Relaxed structures from a DFT study of interstitial C near the interface of nitrided SiO2 on the polar faces of 4H-SiC

They can include metastable forms and reference structures, such as a clean host or a free molecule. Learned potentials proposed many of the starting structures, and made any amorphous part.

A periodic cell (C84H3N13O62Si122, charge +1, net moment 1 μB), relaxed in r2SCAN:
284
Lattice="11.0972 0 0 -0.4268 11.089 0 -0.4669 -0.38 26.8402" pbc="T T T"
C 7.995 0.706 0.536
C 2.035 2.063 0.709
C 6.353 6.519 0.748
C 3.296 7.291 0.685
C 0.219 7.952 0.679
C 10.139 2.944 0.79
N 5.016 1.384 0.913
C 1.226 5.062 0.858
N 8.388 8.787 0.875
N 5.418 9.569 0.854
N 2.461 10.254 0.933
N 10.553 10.974 0.889
N 7.107 3.616 0.963
N 4.206 4.29 0.965
N 9.262 5.828 1.002
Si 7.117 10.009 1.234
Si 1.586 0.328 1.345
Si 9.738 1.139 1.294
Si 6.693 1.911 1.335
Si 3.768 2.594 1.346
Si 5.04 7.855 1.263
Si 2.004 8.554 1.317
Si 10.057 9.291 1.281
Si 4.151 10.763 1.341
Si 0.774 3.336 1.415
Si 8.788 4.141 1.421
Si 5.854 4.782 1.427
Si 2.957 5.518 1.415
Si 8.061 7.08 1.393
Si -0.147 6.253 1.457
C 1.589 0.381 3.238
C 9.696 1.137 3.204
C 6.725 1.867 3.227
C 3.725 2.598 3.248
C 5.008 7.774 3.185
C 2.004 8.498 3.217
C 10.137 9.24 3.2
C 7.148 10.028 3.167
C 4.159 10.738 3.233
C 0.758 3.339 3.286
C 8.844 4.093 3.293
C 5.868 4.832 3.298
C 2.895 5.565 3.287
C -0.109 6.289 3.312
C 7.993 7.06 3.274
Si 6.304 0.148 3.84
Si 6.712 8.301 3.845
Si 3.725 9.006 3.835
Si 8.854 10.49 3.829
Si 3.3 0.876 3.864
Si 0.311 1.61 3.867
Si 8.422 2.358 3.875
Si 5.438 3.093 3.887
Si 2.465 3.832 3.904
Si 10.56 4.564 3.915
Si 7.569 5.332 3.913
Si 4.595 6.066 3.894
Si 1.602 6.785 3.889
Si 9.702 7.541 3.896
Si 0.733 9.74 3.852
C 6.323 0.15 5.731
C 3.728 9.007 5.745
C 8.858 10.483 5.745
C 3.308 0.879 5.761
C 0.312 1.614 5.765
C 8.433 2.357 5.774
C 5.443 3.096 5.785
C 2.459 3.836 5.797
C 10.563 4.57 5.802
C 7.569 5.327 5.801
C 4.59 6.066 5.79
C 1.597 6.783 5.782
C 9.701 7.539 5.792
C 6.707 8.287 5.764
C 0.74 9.737 5.755
Si 4.199 10.745 6.317
Si 1.591 0.379 6.354
Si 9.706 1.113 6.382
Si 6.73 1.867 6.391
Si 3.737 2.602 6.401
Si 0.75 3.336 6.406
Si 8.847 4.088 6.398
Si 5.862 4.827 6.413
Si 2.886 5.565 6.41
Si -0.117 6.303 6.403
Si 7.989 7.053 6.41
Si 5.004 7.788 6.402
Si 2.017 8.502 6.37
Si 10.133 9.261 6.4
Si 7.153 10.004 6.382
C 1.606 0.362 8.249
C 4.238 10.757 8.18
C 9.713 1.107 8.274
C 6.734 1.875 8.291
C 3.736 2.604 8.298
C 0.75 3.328 8.302
C 8.84 4.093 8.278
C 5.852 4.826 8.312
C 2.881 5.569 8.304
C -0.123 6.308 8.29
C 7.986 7.049 8.314
C 4.994 7.785 8.311
C 2.012 8.503 8.278
C 10.134 9.263 8.312
C 7.155 10.002 8.287
Si 2.54 10.242 8.67
Si -0.095 -0.105 8.933
Si 8.004 0.637 8.923
Si 5.028 1.383 8.9
Si 2.043 2.06 8.906
Si 10.103 2.841 8.87
Si 7.143 3.604 8.928
Si 4.146 4.332 8.949
Si 1.168 5.09 8.897
Si 9.271 5.807 8.93
Si 6.272 6.553 8.943
Si 0.298 8.02 8.942
Si 8.424 8.775 8.935
Si 5.451 9.505 8.905
Si 3.284 7.293 8.957
C 2.834 10.365 10.444
C 10.078 2.841 10.728
C 7.978 0.646 10.832
C 5.038 1.431 10.819
C 2.03 2.039 10.794
C 7.139 3.621 10.831
C 1.152 5.097 10.771
C 9.242 5.793 10.841
C 6.25 6.558 10.847
C 8.409 8.777 10.839
C 5.453 9.491 10.83
C -0.157 -0.094 10.863
C 4.133 4.331 10.867
C 3.241 7.292 10.89
C 0.207 7.965 10.868
Si 0.718 3.334 11.186
C 1.916 10.097 11.343
Si 7.969 7.049 11.45
Si 9.67 1.165 11.456
Si 6.724 1.914 11.45
Si 3.698 2.603 11.482
Si 8.852 4.068 11.452
Si 5.852 4.832 11.488
Si 2.831 5.53 11.514
Si -0.168 6.234 11.509
Si 4.965 7.769 11.508
Si 10.091 9.27 11.504
Si 7.145 10.006 11.463
Si 4.332 10.818 11.464
Si 1.387 0.525 11.735
Si 1.842 8.288 11.651
C 0.706 3.317 12.918
C 6.664 1.891 13.32
C 7.979 7.062 13.317
C 4.097 10.715 13.337
C 9.697 1.18 13.361
C 3.669 2.612 13.393
C 8.877 4.053 13.375
C 5.885 4.836 13.403
C 4.948 7.73 13.43
C 10.095 9.312 13.416
C 7.092 10.015 13.351
C 2.805 5.497 13.457
C -0.153 6.245 13.471
C 1.924 8.427 13.49
C 1.519 0.456 13.658
Si 2.189 3.737 13.922
Si -0.407 4.394 13.933
Si 7.64 5.335 13.946
Si 6.24 0.168 13.966
Si 3.308 0.904 14.049
Si 0.3 1.876 14.013
Si 8.378 2.365 13.954
Si 5.405 3.135 14.012
Si 9.653 7.579 13.992
Si 6.682 8.268 13.99
Si 3.659 8.97 13.961
Si 8.783 10.559 13.973
Si 4.536 5.962 14.077
Si 1.538 6.687 14.17
Si 0.678 9.733 14.162
C 0.697 3.352 15.247
H 6.693 8.269 15.47
O 8.369 2.193 15.592
O 7.929 5.453 15.558
O 3.462 8.958 15.585
O 8.539 10.739 15.605
N 6.287 0.41 15.701
O 3.64 0.964 15.659
O 4.543 5.687 15.715
N 9.487 7.769 15.701
N 5.366 3.11 15.768
N 1.615 6.765 15.928
N 0.714 9.408 15.89
Si 7.908 0.752 16.224
Si 5.055 1.473 16.323
H 0.681 3.347 16.336
Si 2.122 8.417 16.346
Si 8.959 6.315 16.467
O 10.326 5.437 16.742
Si 4.999 4.502 16.759
Si 10.446 8.758 16.759
Si 0.582 6.235 17.24
O 6.109 5.173 17.738
O 7.888 0.862 17.797
O 3.894 3.93 17.839
O 8.193 6.783 17.777
O 0.003 7.667 17.776
O 4.909 1.527 17.934
O 2.596 8.388 17.864
O 9.715 9.677 17.865
O 1.145 5.633 18.649
Si 6.852 6.352 18.56
O 5.927 7.673 18.717
O 0.275 0.635 18.824
Si 3.982 2.594 18.774
O 2.506 1.976 18.964
Si 9.993 10.473 19.245
Si 7.602 0.389 19.311
Si 2.461 8.841 19.399
O 6.017 10.336 19.355
O 2.063 10.407 19.375
Si 1.714 0.728 19.573
O 8.995 -0.213 19.82
Si 5.523 8.834 19.778
O 7.422 5.81 19.96
O 3.935 8.777 20.042
O 10.131 6.215 20.138
Si 0.671 6.363 20.065
O 1.42 7.824 20.126
O 7.384 1.747 20.153
O 4.609 2.823 20.232
O -0.39 9.804 20.574
Si 8.794 5.521 20.776
O 8.915 3.894 20.883
O 1.41 0.859 21.172
O 6.228 8.434 21.168
Si 7.902 2.714 21.36
O 1.188 5.627 21.412
Si 5.114 2.624 21.754
Si 0.204 10.671 21.839
O 6.533 3.392 21.923
O 5.422 1.079 22.155
O 8.571 6.15 22.236
O 7.59 10.42 22.167
O 8.638 1.833 22.506
Si 6.601 9.203 22.524
O 10.522 0.049 22.782
O 3.966 3.128 22.756
O 1.26 9.901 22.799
Si 8.965 0.326 23.005
Si 1.292 5.778 23.014
O 5.301 9.813 23.258
O 2.355 6.918 23.439
Si 5.272 0.243 23.535
Si 7.725 6.615 23.509
O 7.332 8.169 23.483
O 1.819 4.375 23.589
O 6.394 5.705 23.664
O -0.103 6.143 23.732
O 3.712 0.228 23.874
Si 3.181 3.664 24.051
Si 2.033 10.354 24.158
O 8.62 0.008 24.572
O 4.594 7.318 24.705
O 6.137 0.877 24.774
O 4.202 4.678 24.79
Si 5.298 5.86 24.829
O 8.63 6.531 24.826
Si 2.995 7.523 24.785
O 2.572 9.056 24.932
O 1.501 0.125 25.128
O 2.659 2.525 25.076
Si 10.125 6.054 25.093
O -0.049 2.158 25.2
O 8.273 2.372 25.343
Si 7.601 0.871 25.503
O 9.992 4.471 25.457
Si 1.426 1.649 25.673
Si 9.74 2.913 25.809
O 2.525 6.698 26.113
O -0.281 7.147 26.114
O 6.144 5.857 26.203
H 0.802 4.69 26.607

A periodic cell (C84H3N13O62Si122, charge +2), relaxed in r2SCAN:
284
Lattice="11.0972 0 0 -0.4268 11.089 0 -0.4669 -0.38 26.8402" pbc="T T T"
C 7.978 0.689 0.538
C 2.018 2.046 0.706
C 6.336 6.499 0.743
C 3.278 7.273 0.679
C 0.2 7.935 0.671
C 10.122 2.927 0.787
N 4.999 1.363 0.915
C 1.208 5.043 0.852
N 8.365 8.772 0.878
N 5.399 9.553 0.856
N 2.442 10.236 0.934
N 10.535 10.958 0.89
N 7.087 3.592 0.966
N 4.188 4.267 0.962
N 9.239 5.808 0.999
Si 7.097 9.995 1.232
Si 1.568 0.312 1.337
Si 9.72 1.123 1.29
Si 6.674 1.887 1.335
Si 3.75 2.573 1.34
Si 5.022 7.837 1.253
Si 1.986 8.536 1.308
Si 10.037 9.275 1.272
Si 4.133 10.744 1.337
Si 0.756 3.317 1.408
Si 8.768 4.12 1.414
Si 5.835 4.761 1.419
Si 2.94 5.497 1.402
Si -0.169 6.233 1.442
Si 8.041 7.061 1.387
C 1.57 0.363 3.238
C 9.675 1.119 3.205
C 6.702 1.842 3.236
C 3.708 2.575 3.248
C 4.989 7.755 3.181
C 1.984 8.478 3.214
C 10.115 9.224 3.197
C 7.123 10.013 3.176
C 4.136 10.718 3.236
C 0.738 3.318 3.283
C 8.822 4.072 3.291
C 5.849 4.812 3.295
C 2.879 5.542 3.276
C -0.133 6.268 3.299
C 7.973 7.042 3.271
Si 6.693 8.283 3.839
Si 3.707 8.987 3.826
Si 0.711 9.722 3.84
Si 8.83 10.472 3.827
Si 6.273 0.125 3.853
Si 3.28 0.854 3.863
Si 0.29 1.59 3.861
Si 8.399 2.338 3.874
Si 5.419 3.074 3.882
Si 2.447 3.809 3.891
Si 10.537 4.543 3.901
Si 7.55 5.314 3.905
Si 4.577 6.047 3.882
Si 1.581 6.756 3.864
Si 9.683 7.523 3.884
C 3.705 8.983 5.745
C 0.718 9.717 5.749
C 6.276 0.125 5.769
C 3.284 0.857 5.773
C 0.289 1.593 5.768
C 8.405 2.335 5.781
C 5.425 3.079 5.786
C 2.441 3.81 5.787
C 10.538 4.547 5.791
C 7.551 5.311 5.798
C 4.573 6.048 5.785
C 1.574 6.743 5.753
C 9.683 7.523 5.785
C 6.689 8.27 5.763
C 8.829 10.467 5.75
Si 1.568 0.359 6.345
Si 1.992 8.457 6.32
Si 9.681 1.096 6.382
Si 6.702 1.848 6.399
Si 3.722 2.583 6.393
Si 0.728 3.32 6.389
Si 8.824 4.069 6.39
Si 5.846 4.812 6.405
Si 2.869 5.537 6.384
Si -0.139 6.279 6.379
Si 7.972 7.038 6.401
Si 4.991 7.77 6.392
Si 10.109 9.246 6.388
Si 7.124 9.984 6.39
Si 4.146 10.713 6.351
C 1.982 8.424 8.204
C 1.58 0.349 8.264
C 9.69 1.095 8.281
C 6.701 1.851 8.306
C 3.727 2.587 8.296
C 0.73 3.318 8.287
C 8.82 4.078 8.276
C 5.842 4.815 8.309
C 2.87 5.534 8.28
C -0.145 6.284 8.271
C 7.976 7.042 8.309
C 4.987 7.772 8.308
C 10.116 9.258 8.308
C 7.12 9.989 8.306
C 4.142 10.711 8.286
Si 2.417 10.144 8.642
Si -0.117 -0.108 8.938
Si 7.984 0.625 8.931
Si 4.996 1.362 8.924
Si 2.029 2.073 8.881
Si 10.085 2.833 8.863
Si 7.126 3.589 8.927
Si 4.144 4.315 8.937
Si 1.156 5.08 8.874
Si 9.255 5.795 8.917
Si 6.27 6.542 8.937
Si 3.286 7.243 8.907
Si 0.273 7.994 8.899
Si 8.407 8.768 8.935
Si 5.418 9.488 8.938
C 2.346 9.825 10.509
C 10.076 2.851 10.724
C 7.986 0.645 10.844
C 5.022 1.421 10.843
C 2.037 2.13 10.765
C 7.14 3.622 10.834
C 1.157 5.125 10.752
C 9.258 5.811 10.832
C 6.272 6.564 10.842
C 3.294 7.229 10.845
C 0.248 8.009 10.836
C 8.421 8.796 10.841
C -0.093 -0.066 10.879
C 4.153 4.331 10.86
C 5.402 9.508 10.869
Si 0.699 3.383 11.172
C 2.513 10.783 11.314
Si 7.986 7.063 11.448
Si 9.687 1.171 11.461
Si 6.74 1.917 11.469
Si 3.712 2.633 11.495
Si 8.859 4.082 11.453
Si 5.867 4.842 11.491
Si 2.846 5.508 11.5
Si -0.15 6.262 11.497
Si 4.987 7.756 11.512
Si 1.929 8.254 11.531
Si 10.118 9.301 11.502
Si 7.143 10.011 11.482
Si 4.385 10.86 11.627
Si 1.409 0.669 11.726
C 0.722 3.34 12.905
C 6.69 1.905 13.341
C 7.997 7.077 13.311
C 9.718 1.198 13.364
C 3.686 2.628 13.403
C 8.897 4.075 13.374
C 5.902 4.849 13.403
C 2.821 5.518 13.435
C -0.131 6.278 13.447
C 4.969 7.734 13.425
C 1.971 8.511 13.365
C 10.115 9.331 13.403
C 7.119 10.027 13.373
C 4.174 10.741 13.458
C 1.556 0.476 13.636
Si 2.204 3.761 13.92
Si -0.387 4.422 13.926
Si 7.657 5.355 13.947
Si 6.303 0.19 14.037
Si 0.314 1.899 14.005
Si 8.406 2.39 13.967
Si 5.43 3.153 14.03
Si 9.668 7.604 13.984
Si 6.703 8.275 13.998
Si 3.697 8.985 13.957
Si 8.811 10.576 13.982
Si 3.342 0.93 14.098
Si 4.551 5.973 14.078
Si 1.562 6.735 14.119
Si 0.703 9.757 14.117
C 0.722 3.369 15.238
H 6.697 8.264 15.477
O 8.418 2.225 15.602
O 7.944 5.479 15.554
O 3.468 8.948 15.564
O 8.579 10.771 15.611
O 3.668 1.002 15.703
O 4.538 5.694 15.709
N 9.496 7.801 15.685
N 6.341 0.449 15.757
N 5.394 3.135 15.779
N 0.739 9.428 15.84
N 1.631 6.801 15.877
Si 7.968 0.791 16.261
H 0.708 3.36 16.326
Si 2.132 8.437 16.339
Si 5.094 1.506 16.362
Si 8.977 6.344 16.459
O 10.351 5.465 16.697
Si -0.63 8.793 16.733
Si 5.011 4.526 16.77
Si 0.605 6.26 17.206
O 6.129 5.207 17.722
O 0.036 7.697 17.734
O 7.964 0.903 17.83
O 3.911 3.95 17.848
O 8.222 6.806 17.773
O 2.613 8.409 17.848
O 9.76 9.715 17.846
O 4.95 1.566 17.967
O 1.159 5.655 18.615
Si 6.876 6.376 18.557
O 5.955 7.699 18.702
O 0.291 0.664 18.845
Si 4.006 2.624 18.802
O 2.536 1.992 18.988
Si 10.022 10.485 19.249
Si 7.637 0.4 19.333
O 6.039 10.361 19.337
Si 2.479 8.857 19.391
O 2.076 10.422 19.359
Si 1.735 0.743 19.59
O 9.016 -0.242 19.831
Si 5.546 8.857 19.766
O 7.444 5.813 19.947
Si 0.69 6.37 20.049
O 3.957 8.796 20.023
O 10.149 6.22 20.12
O 1.442 7.829 20.103
O 7.421 1.75 20.181
O 4.639 2.868 20.251
O -0.356 9.802 20.564
Si 8.812 5.533 20.773
O 8.934 3.908 20.901
O 1.435 0.852 21.19
O 6.254 8.453 21.152
Si 7.933 2.723 21.388
O 1.205 5.633 21.396
Si 5.136 2.633 21.773
Si 0.221 10.66 21.843
O 6.56 3.388 21.955
O 5.425 1.077 22.149
O 8.574 6.179 22.222
O 7.579 10.448 22.179
O 8.679 1.844 22.528
Si 6.603 9.214 22.52
O 10.53 0.024 22.779
O 3.983 3.122 22.773
O 1.272 9.883 22.802
Si 8.981 0.327 23.016
Si 1.298 5.774 23.001
O 5.286 9.803 23.239
O 2.356 6.916 23.437
Si 5.267 0.235 23.525
Si 7.722 6.627 23.498
O 7.332 8.182 23.482
O 1.825 4.37 23.572
O 6.389 5.718 23.654
O -0.101 6.127 23.72
O 3.71 0.227 23.876
Si 3.182 3.661 24.055
Si 2.037 10.346 24.161
O 8.637 0.008 24.585
O 4.59 7.316 24.725
O 6.136 0.857 24.767
O 4.198 4.678 24.798
Si 5.298 5.857 24.826
O 8.628 6.526 24.814
Si 2.991 7.517 24.787
O 2.574 9.051 24.943
O 1.497 0.117 25.125
O 2.646 2.528 25.082
Si 10.121 6.043 25.076
O -0.063 2.147 25.198
O 8.253 2.368 25.349
Si 7.594 0.86 25.5
O 9.981 4.462 25.454
Si 1.414 1.641 25.665
Si 9.725 2.904 25.802
O 2.507 6.685 26.109
O -0.29 7.133 26.108
O 6.145 5.841 26.201
H 0.783 4.666 26.601

A periodic cell (C84H3N13O62Si122, charge +2), relaxed in r2SCAN:
284
Lattice="11.0972 0 0 -0.4268 11.089 0 -0.4669 -0.38 26.8402" pbc="T T T"
C 7.994 0.709 0.536
C 2.033 2.065 0.708
C 6.354 6.521 0.745
C 3.295 7.293 0.683
C 0.218 7.955 0.677
C 10.138 2.946 0.789
N 5.016 1.387 0.914
C 1.226 5.065 0.858
N 8.387 8.791 0.875
N 5.418 9.573 0.854
N 2.46 10.257 0.935
N 10.552 10.977 0.89
N 7.106 3.618 0.964
N 4.204 4.293 0.967
N 9.262 5.831 1.004
Si 7.117 10.014 1.228
Si 1.585 0.331 1.34
Si 9.737 1.143 1.289
Si 6.692 1.913 1.33
Si 3.766 2.597 1.34
Si 5.04 7.858 1.254
Si 2.004 8.557 1.311
Si 10.057 9.294 1.276
Si 4.151 10.766 1.335
Si 0.773 3.338 1.41
Si 8.788 4.143 1.415
Si 5.853 4.785 1.421
Si 2.956 5.521 1.411
Si 8.061 7.083 1.387
Si -0.147 6.256 1.453
C 1.588 0.384 3.239
C 9.695 1.14 3.204
C 6.724 1.87 3.227
C 3.724 2.601 3.247
C 5.008 7.777 3.182
C 2.004 8.502 3.218
C 10.137 9.244 3.201
C 7.147 10.031 3.167
C 4.158 10.741 3.233
C 0.756 3.342 3.287
C 8.844 4.096 3.293
C 5.867 4.834 3.297
C 2.894 5.569 3.288
C -0.109 6.293 3.313
C 7.993 7.063 3.272
Si 6.303 0.15 3.835
Si 6.711 8.304 3.838
Si 3.726 9.009 3.827
Si 0.732 9.744 3.846
Si 8.853 10.493 3.823
Si 3.3 0.88 3.857
Si 0.309 1.614 3.861
Si 8.421 2.362 3.869
Si 5.437 3.096 3.88
Si 2.464 3.835 3.897
Si 10.558 4.567 3.909
Si 7.568 5.335 3.907
Si 4.595 6.069 3.887
Si 1.602 6.79 3.885
Si 9.701 7.545 3.89
C 6.321 0.153 5.734
C 3.729 9.01 5.745
C 8.857 10.486 5.745
C 3.307 0.882 5.762
C 0.309 1.619 5.766
C 8.431 2.361 5.774
C 5.442 3.099 5.784
C 2.457 3.84 5.796
C 10.562 4.575 5.801
C 7.568 5.331 5.799
C 4.589 6.068 5.789
C 1.598 6.79 5.789
C 9.7 7.543 5.792
C 6.707 8.289 5.763
C 0.74 9.742 5.759
Si 1.589 0.386 6.34
Si 4.197 10.747 6.308
Si 9.702 1.117 6.375
Si 6.728 1.871 6.384
Si 3.736 2.607 6.392
Si 0.747 3.343 6.398
Si 8.845 4.092 6.392
Si 5.862 4.83 6.406
Si 2.887 5.567 6.403
Si -0.119 6.308 6.397
Si 7.988 7.055 6.403
Si 5.006 7.788 6.394
Si 2.022 8.51 6.361
Si 10.131 9.263 6.393
Si 7.152 10.005 6.374
C 4.229 10.756 8.188
C 1.598 0.377 8.254
C 9.708 1.111 8.272
C 6.73 1.875 8.29
C 3.734 2.607 8.295
C 0.745 3.337 8.3
C 8.838 4.097 8.277
C 5.851 4.827 8.31
C 2.881 5.57 8.302
C -0.121 6.315 8.291
C 7.986 7.051 8.313
C 4.997 7.783 8.31
C 2.022 8.514 8.298
C 10.134 9.267 8.312
C 7.153 10.002 8.287
Si 2.523 10.264 8.627
Si -0.108 -0.1 8.925
Si 8 0.637 8.917
Si 5.026 1.387 8.889
Si 2.038 2.081 8.893
Si 10.097 2.846 8.864
Si 7.14 3.606 8.922
Si 4.148 4.333 8.944
Si 1.167 5.096 8.892
Si 9.27 5.811 8.925
Si 6.276 6.55 8.94
Si 0.297 8.026 8.937
Si 8.422 8.774 8.931
Si 5.453 9.5 8.897
Si 3.294 7.284 8.951
C 2.794 10.355 10.481
C 10.072 2.842 10.725
C 7.969 0.639 10.829
C 5.005 1.4 10.814
C 2.023 2.047 10.784
C 7.129 3.611 10.829
C 1.153 5.102 10.769
C 9.246 5.798 10.841
C 6.254 6.549 10.847
C 8.409 8.775 10.839
C 5.441 9.474 10.828
C -0.165 -0.091 10.857
C 4.134 4.323 10.866
C 3.253 7.279 10.889
C 0.226 7.989 10.869
Si 0.708 3.344 11.18
C 1.905 10.103 11.341
Si 9.656 1.171 11.456
Si 6.715 1.902 11.452
Si 3.69 2.603 11.486
Si 8.848 4.067 11.454
Si 5.852 4.825 11.493
Si 2.834 5.515 11.517
Si -0.163 6.232 11.516
Si 7.97 7.046 11.454
Si 4.975 7.749 11.518
Si 10.085 9.274 11.511
Si 7.145 10 11.466
Si 4.366 10.797 11.506
Si 1.343 0.569 11.72
Si 1.861 8.238 11.666
C 0.707 3.313 12.912
C 6.66 1.884 13.319
C 7.981 7.058 13.318
C 9.696 1.175 13.359
C 3.669 2.607 13.39
C 8.877 4.049 13.375
C 5.887 4.83 13.405
C 4.953 7.721 13.435
C 10.096 9.309 13.416
C 7.092 10.009 13.352
C 4.105 10.705 13.35
C 2.807 5.49 13.458
C -0.149 6.243 13.472
C 1.934 8.428 13.483
C 1.532 0.443 13.629
Si 2.191 3.73 13.923
Si -0.408 4.387 13.934
Si 6.248 0.164 13.982
Si 3.315 0.901 14.049
Si 0.297 1.871 14.004
Si 8.376 2.362 13.958
Si 5.406 3.131 14.02
Si 7.641 5.332 13.951
Si 9.652 7.576 13.999
Si 6.687 8.262 13.998
Si 3.67 8.96 13.973
Si 8.782 10.555 13.978
Si 4.54 5.953 14.086
Si 1.541 6.677 14.179
Si 0.678 9.724 14.161
C 0.704 3.334 15.244
H 6.694 8.268 15.477
O 8.368 2.189 15.59
O 7.935 5.45 15.559
O 3.462 8.952 15.588
O 8.538 10.739 15.605
N 6.287 0.408 15.709
O 3.639 0.958 15.655
O 4.54 5.679 15.717
N 9.486 7.77 15.701
N 5.364 3.106 15.77
N 1.62 6.765 15.927
N 0.718 9.406 15.881
Si 7.91 0.752 16.236
Si 5.052 1.47 16.332
H 0.688 3.324 16.332
Si 2.124 8.416 16.358
Si 8.963 6.314 16.473
O 10.335 5.436 16.728
Si 5.001 4.499 16.771
Si 10.446 8.762 16.761
Si 0.585 6.233 17.245
O 6.115 5.175 17.735
O 7.89 0.863 17.805
O 3.895 3.926 17.842
O 8.196 6.782 17.778
O 0.008 7.668 17.768
O 4.903 1.524 17.938
O 2.599 8.386 17.87
O 9.723 9.685 17.861
O 1.147 5.632 18.65
Si 6.854 6.353 18.568
O 5.928 7.673 18.718
O 0.272 0.64 18.832
Si 3.98 2.592 18.785
O 2.504 1.976 18.968
Si 7.601 0.385 19.323
Si 9.995 10.473 19.252
Si 2.461 8.842 19.409
O 6.012 10.338 19.352
O 2.06 10.407 19.369
Si 1.712 0.728 19.581
O 8.991 -0.23 19.819
Si 5.524 8.834 19.782
O 7.426 5.808 19.962
O 3.935 8.777 20.046
O 10.134 6.211 20.135
Si 0.674 6.359 20.072
O 1.419 7.822 20.125
O 7.391 1.744 20.159
O 4.614 2.824 20.236
O -0.386 9.801 20.576
Si 8.798 5.519 20.78
O 8.919 3.893 20.886
O 1.415 0.853 21.179
O 6.233 8.436 21.168
Si 7.907 2.714 21.367
O 1.193 5.622 21.415
Si 5.118 2.625 21.761
Si 0.206 10.665 21.845
O 6.537 3.392 21.927
O 5.423 1.078 22.157
O 8.576 6.152 22.238
O 7.587 10.426 22.169
O 8.645 1.835 22.512
Si 6.602 9.205 22.527
O 10.523 0.043 22.784
O 3.968 3.13 22.759
O 1.262 9.894 22.804
Si 8.968 0.325 23.007
Si 1.297 5.777 23.017
O 5.3 9.81 23.26
O 2.362 6.916 23.44
Si 5.27 0.24 23.536
Si 7.727 6.618 23.509
O 7.335 8.172 23.484
O 1.82 4.375 23.596
O 6.395 5.709 23.663
O -0.098 6.146 23.732
O 3.711 0.227 23.878
Si 3.184 3.664 24.055
Si 2.034 10.351 24.162
O 8.623 0.01 24.576
O 4.596 7.319 24.719
O 6.135 0.876 24.776
O 4.204 4.678 24.796
Si 5.301 5.859 24.829
O 8.631 6.532 24.828
Si 2.998 7.523 24.786
O 2.573 9.054 24.94
O 1.501 0.122 25.132
O 2.662 2.526 25.081
Si 10.126 6.057 25.089
O -0.05 2.159 25.199
O 8.27 2.376 25.345
Si 7.6 0.874 25.498
O 9.995 4.474 25.46
Si 1.426 1.65 25.668
Si 9.74 2.916 25.803
O 2.521 6.697 26.115
O -0.281 7.149 26.116
O 6.15 5.853 26.203
H 0.802 4.692 26.608
